According to r2SCAN meta-GGA, YOs2Si2 (I4/mmm) has a mean density of states in a window of roughly ±0.2 eV centred on E_F of 0.537 states/eV per atom, an isotropically averaged Drude plasma energy of 4.766 eV, a Drude plasma frequency for light polarized in the basal plane of 4.356 eV, an ω_p ∥ c of 5.496 eV, an orientation-averaged ρλ product of 12.08 10⁻¹⁶ Ω m² and a basal-plane ρλ of 14.15 10⁻¹⁶ Ω m².